GaAlTeS in R3m, No. 160 was studied in r²SCAN's harmonic phonons, where its fixed-lattice zero-point renormalisation (ZPR) of the bandgap using r2SCAN phonons equals -87 meV and its electron–phonon band gap shift at 300 K from r2SCAN phonons, excluding thermal expansion equals -191 meV.